BSn₃Zr₅ (P6₃/mcm), geometry optimized at the r²SCAN level by HSE06 hybrid DFT => average Fermi velocity 4.06 ×10⁵ m/s
lutetium nickel borocarbide (LuNi₂B₂C) (I4/mmm), geometry optimized at the r²SCAN level by r2SCAN meta-GGA => average Fermi velocity 4.54 ×10⁵ m/s
Lu₃Ni₆Si₂ (Im-3m), geometry optimized at the r²SCAN level by r2SCAN meta-GGA => average Fermi velocity 2.49 ×10⁵ m/s
Ni₂SeTaTe (Pnma), at the r2SCAN equilibrium geometry, lattice constants ordered b < a < c by HSE06 hybrid DFT (remark: without dispersion, so weakly bound layers or chains may lie too far apart) => average Fermi velocity 5.17 ×10⁵ m/s
Zr5Sn3P (P63/mcm), r2SCAN structure by LAK => average Fermi velocity 3.82 ×10⁵ m/s
AlNaSi (P4/nmm), geometry optimized at the r²SCAN level by r2SCAN meta-GGA => average Fermi velocity 4.60 ×10⁵ m/s
palladium(II) selenide (PdSe) (P4₂/m), geometry optimized at the r²SCAN level by DFT (PBEsol) (remark: its Fermi surface is small, so slight doping could change this greatly; it has a gap, or nearly one, in some functional, so may be no metal) => average Fermi velocity 2.62 ×10⁵ m/s
half-Heusler BiCuMg (F-43m), geometry optimized at the r²SCAN level by HSE06 hybrid DFT => average Fermi velocity 8.45 ×10⁵ m/s